Q: What does TPSS give for a N substitutional on C (N_C) (next to 3 Nb and 1 Si) in C₂NbSi in P3m1 (25% N substitution)?
A: The DOS near EF (about ±0.4 eV) is 0.380 states/eV per atom.